Calculated properties

SrAgSn (P-6m2, no. 187) by DFT (LDA) (remark: doubtful) → average v$_{F}$ 7.723 10⁵ m/s
Ba$_{2}$IrAu (R3m, no. 160) by DFT (LDA) → average v$_{F}$ 2.301 10⁵ m/s
neptunium (P4/nmm, no. 129), (001) plane strained biaxially by +3%, remaining dimensions unchanged by revTPSS (remark: doubtful) → average v$_{F}$ 1.804 10⁵ m/s
chromium monosulfide (P6$_{3}$/mmc, no. 194) by LAK (remark: not the ground state; doubtful) → average v$_{F}$ 2.634 10⁵ m/s
α-titanium (P6$_{3}$/mmc, no. 194), sheared by +2.25% between the [0001] and [11-20] axes by DFT-HSE06 → average v$_{F}$ 4.714 10⁵ m/s
AuCuIn$_{2}$ (P-6m2, no. 187) by DFT (LDA) (remark: doubtful) → average v$_{F}$ 9.316 10⁵ m/s
W$_{2}$RuPt (P4/mmm, no. 123) by DFT (LDA) → average v$_{F}$ 6.444 10⁵ m/s
lead sulphide (Pm-3m, no. 221), at a pressure of 1.5 GPa by PBEsol+D3 → average v$_{F}$ 5.652 10⁵ m/s
TiMoRu$_{2}$ (P4/mmm, no. 123) by TPSS → average v$_{F}$ 4.320 10⁵ m/s
PdTe (P63mc) by rSCAN (remark: doubtful) → average v$_{F}$ 5.565 10⁵ m/s
FeAu (R-3m) by DFT-PBEsol (remark: doubtful) → average v$_{F}$ 3.764 10⁵ m/s
YAgCuSn (F-43m, no. 216) by DFT-r2SCAN (remark: doubtful) → average v$_{F}$ 8.746 10⁵ m/s
In$_{2}$BiS (R-3m, no. 166) by DFT (LDA) (remark: doubtful) → average v$_{F}$ 7.860 10⁵ m/s
PdCd (Pm-3m, no. 221), in the PdIn lattice by DFT-r2SCAN (remark: doubtful) → average v$_{F}$ 8.220 10⁵ m/s
SbBi$_{3}$ (Im-3m, no. 229) by OFR2 (remark: doubtful) → average v$_{F}$ 9.913 10⁵ m/s
molybdenum diphosphide (P6/mmm, no. 191) by N12-SX (remark: doubtful) → average v$_{F}$ 7.391 10⁵ m/s
L10 TiRh, ε_[001] = +1.5%, uniaxial by HSE12s → average v$_{F}$ 5.926 10⁵ m/s
Nb$_{2}$MoRu (Fm-3m, no. 225) by DFT (LDA) (remark: doubtful) → average v$_{F}$ 3.554 10⁵ m/s
B2 IrAl (Pm-3m, no. 221), ε_[110] = +3%, uniaxial by MS1 → average v$_{F}$ 3.656 10⁵ m/s, strain-induced change in total energy 12.89 meV atom⁻¹, applied uniaxial stress (σ > 0 for tension) 9.951 GPa
elemental iodine (I4/mmm, no. 139) by DFT (LDA) (remark: doubtful) → average v$_{F}$ 12.94 10⁵ m/s
Sm$_{2}$ZnSi (P4/mmm, no. 123) by rVV10+U → average v$_{F}$ 3.814 10⁵ m/s, spin polarization near the Fermi level 18.65 %, maximum local spin moment 5.852 μ_B
Lu$_{2}$IrCo (P4/mmm, no. 123), at a pressure of 10 GPa by DFT-PBEsol → average v$_{F}$ 4.214 10⁵ m/s, spin polarization near the Fermi level 24.36 %, maximum local spin moment 0.361 μ_B
yttrium monoantimonide (Pm-3m, no. 221), in the LaSb lattice by rVV10 (remark: doubtful) → average v$_{F}$ 3.335 10⁵ m/s
sulphur (Pm-3m, no. 221) by WC (remark: doubtful) → average v$_{F}$ 15.25 10⁵ m/s